{"compound": "low-density non-crystalline InGaZnO4 (mass density 5.24 g/cm³)", "system": "O atom (bonded to 2 In and 1 Ga at 1.83 to 2.13 Å) (the higher in coupling of 2 such), pristine, quenched model 1", "method": "LAK on r2SCAN geometries", "remark": "such values missed their lab check; a learned potential made the glass", "¹⁷O C_Q [MHz]": 4.15}